formula & system & theory & remark & result \\
\hline
TiC(111)/4H-SiC(0001) interface with P substituted for Si & 3.05×10¹⁴ per cm² & r2SCAN meta-GGA & a lone dopant may differ; an idealized interface; this method failed its lab check on Si and Ge & substitutional site energy on the Si site in the interior of 4H-SiC, relative to the main interface site 1.71 eV; energy difference between the impurity on an Si site in the fifth atomic layer of 4H-SiC and at the main interface site, E$_{layer}$ 5 − E$_{interface}$ 1.42 eV; ΔE for Si-site substitution in atomic layer 3 of 4H-SiC, relative to the main interface site 0.91 eV; energy of the impurity substituting for Si in the first atomic layer of 4H-SiC, relative to the main interface site 0.00 eV \\
film of Bi(0001) (R$\bar{3}$m) on LaOF(101) (P4/nmm) & - & r2SCAN+rVV10 with HSE06 band edges & this method failed a lab check: a barrier's change between two metals on one substrate & electron barrier height 3.31 eV; hole barrier height 3.09 eV \\
InYO$_{3}$ in contact with GaN & - & r2SCAN meta-GGA & a learned potential made the glass & dielectric layer mass density 5.754 g/cm^3; ε$_{inf}$ (insulator) 3.985 \\
HoHg(100) (Pm$\bar{3}$m) deposited on InN(10$\bar{1}$0) (P6$_{3}$mc) & - & r2SCAN+rVV10 & this method failed a lab check: work of separation & work of separation per unit area 3.17 J/m2 \\
Ga$_{0.5625}$In$_{0.4375}$As/InP$_{0.8125}$As$_{0.1875}$ heterojunction, strained to InP (001) & - & HSE06 with spin–orbit coupling & - & conduction band offset E$_{c}$(InP0.8125As0.1875) − E$_{c}$(Ga0.5625In0.4375As) 0.208 eV; valence band offset E$_{v}$(Ga0.5625In0.4375As) − E$_{v}$(InP0.8125As0.1875) 0.331 eV; calculated bandgap of Ga0.5625In0.4375As 0.627 eV; calculated bandgap of InP0.8125As0.1875 1.166 eV \\
PbSn0.75Zr0.25O3/BaTi0.25Hf0.75O3 heterojunction, strained to BaTi0.25Hf0.75O3 (001) & - & a dielectric-dependent hybrid with spin–orbit coupling & - & valence band offset E$_{v}$(PbSn0.75Zr0.25O3) − E$_{v}$(BaTi0.25Hf0.75O3) 0.778 eV; calculated bandgap of PbSn0.75Zr0.25O3 3.408 eV; calculated bandgap of BaTi0.25Hf0.75O3 4.409 eV \\
Be/InAlP$_{2}$(001) Schottky contact & - & r2SCAN with HSE06 band edges & this method failed a lab check: a barrier's change between two contacts on one III–V crystal; this method failed a lab check: a barrier's change between two nitrides or other such compounds on Si or Ge & electron barrier height 0.85 eV; hole barrier height 1.38 eV \\
ScNi$_{2}$(111) (Fd$\bar{3}$m) deposited on Sr$_{3}$P$_{2}$O$_{8}$(0001) (R$\bar{3}$m) & - & r2SCAN+rVV10 & - & shortest interatomic distance across the interface 2.19 Å; interface dipole 2.96 eV \\
film of Sc$_{5}$Ge$_{3}$(10$\bar{1}$0) (P6$_{3}$/mcm) on LaCuO$_{2}$(01$\bar{1}$2) (R$\bar{3}$m) & - & r2SCAN+rVV10 with HSE06 band edges & this method failed a lab check: a barrier's change between two metals on one substrate & electron barrier height 0.71 eV; hole barrier height 3.10 eV \\
GeS/ZrSe$_{3}$ van der Waals heterostructure & - & r2SCAN+rVV10 with HSE06 band edges & - & conduction band offset E$_{c}$(GeS) − E$_{c}$(ZrSe$_{3}$) 1.468 eV \\
Ti$_{3}$InN(100) (Pm$\bar{3}$m) deposited on InN(11$\bar{2}$0) (P6$_{3}$mc) & - & r2SCAN+rVV10 & this method failed a lab check: work of separation & work of separation per unit area 2.90 J/m2 \\
Nb$_{3}$Pt/c-BN(110) Schottky contact & - & r2SCAN with HSE06 band edges & this method failed its lab check & electron barrier height 2.96 eV; hole barrier height 2.82 eV \\
Ca$_{0.6}$Al$_{0.4}$O$_{1.2}$ in contact with monolayer MoTe$_{2}$ & - & r2SCAN with hybrid band edges & a learned potential made the glass; this method failed its lab check & CBO (barrier for electrons) 2.699 eV; VBO (barrier for holes) 1.922 eV \\
ScGa$_{2}$/GaN(000$\bar{1}$) Schottky contact & - & r2SCAN meta-GGA & - & interfacial energy σ 0.57 J/m2 \\
Nb$_{2}$Se$_{3}$/SiGe(110) Schottky contact & - & r2SCAN meta-GGA & - & interfacial energy σ 0.90 J/m2 \\
film of Zr(0001) (P6$_{3}$/mmc) on BaSrTi$_{2}$O$_{6}$(100) (I4mm) [perovskite (110)] & - & r2SCAN+rVV10 with HSE06 band edges & this method failed a lab check: a barrier's change between two metals on one substrate & electron barrier height 0.04 eV; hole barrier height 3.27 eV \\